ZnVP2O7 (P21/c) by r²SCAN+U => B0 130 GPa
Rh-In-Sn compound Rh2InSn (I4/mmm) by r²SCAN => B0 165 GPa
Mg-Ir-Zn compound Mg2Ir3Zn3 (Amm2) by r²SCAN => B0 157 GPa
C5H7BClNO2 (Pc) by r²SCAN+rVV10 => B0 17 GPa
lanthanum yttrium phosphide LaY2P3 (P-3m1) by r²SCAN => B0 84 GPa
B2 NiAl (Pm-3m) by r²SCAN => B0 178 GPa; vs observed: bulk modulus 166 GPa
MnSn3Te4 (Cmmm) by r²SCAN+rVV10 => B0 49 GPa
Hf2BBi (P63/mmc) by r²SCAN => B0 118 GPa
scandium iron boride ScFe4B2 (Cmmm) by r²SCAN => B0 166 GPa
calcium scandium aluminum oxide CaSc2AlO (P4/mmm) by r²SCAN => B0 88 GPa
magnesium zirconium carbide MgZr3C (Pm-3m) by r²SCAN => B0 125 GPa
sodium orthoantimonate (P2/c) by r²SCAN => B0 78 GPa